Compound & Space group & Case & Method & Remark & Result \\
\hline
orthorhombic Ag$_{3}$Cl$_{6}$Rb & Cmmm, orthorhombic & - & WC & doubtful: it includes the strain energy of another functional's geometry & heat of formation -0.78 eV per atom \\
tetragonal BrCdCl$_{2}$Rb & P4/mmm, tetragonal & -1% strain applied along the [001] axis & DFT (LDA) & - & harmonic mean of the directional hole effective masses 0.509 m₀ \\
triclinic C$_{30}$H$_{36}$Br$_{2}$N$_{2}$O$_{4}$ & P-1, triclinic & - & PET-OMAD-S+D3(BJ) (machine-learned potential) & - & lowest zone-center optical phonon frequency (negative if imaginary) 31.36 1/cm \\
Sr2Ca4SeTe5 & C2/m & +2% uniaxial strain along [010] & PET-OMat-S (machine-learned potential) & - & strain energy 2.114 meV per atom; uniaxial tensile stress (negative in compression) 1.001 GPa \\